{"formula": "Cu2O(100) with 5.6 bridging OH per nm² (a model of copper's native oxide), carrying the product of O-H* + MoCl5 → O-MoCl4* + HCl", "case": "reaction MoCl4* + H2 → MoHCl3* + HCl, lateral cell area: 1.43 nm²", "xc": "HSE06-D3(BJ)//r2SCAN+rVV10", "remark": "not checked against measurements; its electronic state is in doubt", "ΔE, separated reactants → adsorbed products [eV]": 0.96, "reaction energy to the fully separated products, referenced to the separated reactants [eV]": 1.30, "energy required to desorb the gaseous product [eV]": 0.34}
{"formula": "clean monoclinic ZrO2(-111) surface", "case": "surface O atom (bonded to 2 Zr, and to Si of the adsorbate; 0.1 Å above the adsorbate-free surface's top heavy atom) beside reacted SiHMe3 (split into C3H9Si (on O) and H (on Zr)), adsorption density 0.75 nm⁻²", "xc": "r2SCAN+rVV10", "remark": "other products may be lower", "minimum bond distance r_min(O–Zr) [Å]": 2.16, "O-Zr bond length (max) [Å]": 2.20, "substrate–adsorbate bond distance d(O–Si) [Å]": 1.66}
{"formula": "wurtzite Al0.67Sc0.33N(0001) capacitor with short-circuited Mo(110) electrodes", "case": "8 cation planes thick, ordered alloy with zigzag chains of the rarer cation, bcc Mo strained to fit the film, abrupt single-domain model, with 1 N added for each outermost cation at its top interface, polarized away from the top interface", "xc": "PBEsol on r2SCAN+rVV10 geometries", "remark": "not checked against measurements; an electrode reconstructed", "out-of-plane electric field in the film (negative when opposite to the polarization) [MV/cm]": -4.3}
{"formula": "a-In–Ga–Zn–O with cation ratio In:Ga:Zn = 1:2:1", "case": "O atom (of a hydroxyl; neighbours Ga at 1.87 Å (which has 4 O), In at 2.21 Å (6 O), Zn at 2.30 Å (5 O); H at 0.977 Å; 0.98 Å from the defect) at interstitial H (charge +1; as a hydroxyl; nearest metals Ga at 2.4 Å, Zn at 2.7 Å, In at 2.7 Å, Ga at 2.8 Å and In at 3.0 Å), 1 eV line broadening, absolute energy scale set by the measured peak of ZnO", "xc": "r2SCAN with a full core hole", "remark": "such values missed their lab check; a learned potential made the glass", "O K-edge onset energy (σ = 0.25 Mb) [eV]": 534.27, "normalized first moment of the O K-edge XAS spectrum over 528–548 eV [eV]": 539.44, "O K-edge XANES peak energy (peak 1 of 2) [eV]": 537.2, "hν at the 2nd of 2 O K-edge absorption maxima [eV]": 541.5}
{"formula": "nickel monoaluminide (NiAl)", "sg": "Pm-3m", "case": "hydrostatic tensile loading", "xc": "PBEsol", "remark": "not checked against measurements; in r2SCAN an instability sets in before the peak", "theoretical isotropic tensile strength σth (first peak in true stress) [GPa]": 28.4, "nominal mean linear strain at the stress peak [%]": 16}
{"formula": "hydrolytic Si–N scission by liquid H2O in a Si(NHSiH3)(NH2)2-NHSiH3 cluster representing silicon nitride", "case": "3 additional explicit water molecules, pure water, associative mechanism", "xc": "ωB97M-V/SMD//B3LYP-D4", "remark": "this method missed its lab check", "reactant complex (RC) electronic energy relative to infinitely separated reactants [kJ/mol]": -36.2, "electronic energy of the first transition state (Si-O bond formation) relative to the separated reactants [kJ/mol]": 30.5, "first-intermediate (adduct) electronic energy relative to the free reactants [kJ/mol]": -68.4, "electronic energy of the hydrogen-transfer transition state (TS2) referenced to the infinitely separated reactants [kJ/mol]": -13.8, "Eel(INT2, adduct) − Eel(separated reactants) [kJ/mol]": -23.6, "electronic energy of the third transition state (hydrogen transfer) with respect to the separated reactants [kJ/mol]": -18.3}
{"formula": "5-layer stack of MoS2 in AbA BcB CaC AcA BaB stacking", "case": "sites labeled bottom to top, uppercase for anions and lowercase for cations", "xc": "r2SCAN+rVV10", "vdW gap d_vdW between layers 1 and 2 from the bottom (atomic plane to atomic plane) [Å]": 3.100, "vdW gap d_vdW between layers 2 and 3 from the bottom (atomic plane to atomic plane) [Å]": 3.091, "vdW gap d_vdW between layers 3 and 4 from the bottom (atomic plane to atomic plane) [Å]": 3.110, "vdW gap d_vdW between layers 4 and 5 from the bottom (atomic plane to atomic plane) [Å]": 3.100}
{"formula": "shorted FeCAP made of (001)-oriented Pca21 Hf0.5Zr0.5O2 and Mo(110) electrodes", "case": "8 cation planes thick, ordered alloy, bcc Mo strained to fit the film, abrupt single-domain model, polarization counted from cubic fluorite, with Ti in place of all the outermost cations at its top interface, polarized away from the top interface", "xc": "TASK on r2SCAN+rVV10 geometries", "remark": "the same calculation in HSE06 missed its lab check", "φBn at the interface where P points from the electrode into the film [eV]": 1.59, "n-type Schottky barrier with polarisation pointing towards the interface [eV]": 1.81, "p-type SBH (polarization away from the interface) [eV]": 3.75, "hole Schottky barrier height with polarization pointing toward the interface [eV]": 3.53}
{"formula": "H-covered Si(111) with one adatom bound to each topmost Si", "case": "etch step (*Si)GeH2(OH) → *Si(OH) + GeH2(g) (GeH2 leaving), periodic slab with a lateral area of 1.15 nm²", "xc": "RPBE//r2SCAN+rVV10", "remark": "r2SCAN+rVV10 missed its lab check on desorption", "energy change on reaction to the separated products [eV]": 1.09}
{"formula": "the gas-phase dissociative electron attachment e⁻ + Cu(OiPr) → Cu⁻ + OiPr", "xc": "B2GP-PLYP-D3(BJ)//ωB97X-D3(BJ)", "remark": "not checked against measurements", "thermochemical reaction threshold ΔE(0 K) [eV]": 1.62}
{"formula": "a-In–Ga–Zn–O with cation ratio In:Ga:Zn = 1:1:4", "case": "Zn atom (neighbours O at 1.94, 1.98 and 2.01 Å; H at 1.62 Å; nearest metal Zn at 2.88 Å; 1.62 Å from the defect) at an O vacancy holding one H (charge -1; as H on metal; the missing O was bonded to 1 In and 3 Zn; nearest metals Zn at 1.6 Å, Zn at 1.8 Å, In at 2.0 Å, Zn at 2.1 Å and Zn at 3.5 Å)", "xc": "r2SCAN", "remark": "not checked against measurements; a learned potential made the glass; it may ionize in a larger cell; metals trap two of the electrons, and in HSE06 such forms are almost never as stable as charge +1; without the cell's charged background, about 0.2 eV higher per unit of positive charge; with the core hole its sign may differ", "Zn 1s binding energy shift in the initial-state approximation, relative to the Zn mean in the pristine film [eV]": 0.42, "Zn 1s binding energy shift in the initial-state approximation, relative to the same atom without the defect [eV]": 0.63}
{"formula": "electron-impact ion-pair formation from gas-phase CoFCl giving CoCl⁺ and F⁻", "xc": "PBE0-D3(BJ)//ωB97X-D3(BJ)", "remark": "not checked against measurements", "thermochemical reaction threshold ΔE(0 K) [eV]": 10.39}